Simulation summary

| crystal | symmetry | theory | result |
|---|---|---|---|
| monoclinic W3Si5Ge | C2 | SevenNet-0 (machine-learned potential) | Voigt–Reuss–Hill shear modulus 40.27 GPa; isotropic Young's modulus in the Voigt–Reuss–Hill (VRH) scheme 113.4 GPa; highest zone-center phonon frequency of the computed cell 321.4 cm⁻¹; enthalpy of mixing ΔH_mix from the P6222 end members WSi2 and WGe2 1.678 meV/atom; Poisson's ratio (Hill) 0.408; isotropic aggregate VP 5.078 km/s |
| orthorhombic Ti2CuB2 | Cmmm | PET-OMAD-S (machine-learned potential) | Voigt–Reuss–Hill shear modulus 122.7 GPa; isotropic Young's modulus in the Voigt–Reuss–Hill (VRH) scheme 298.9 GPa; Poisson's ratio (Hill) 0.218; isotropic aggregate VP 7.742 km/s; isotropic aggregate VS 4.649 km/s; θD from elastic constants 697.4 K |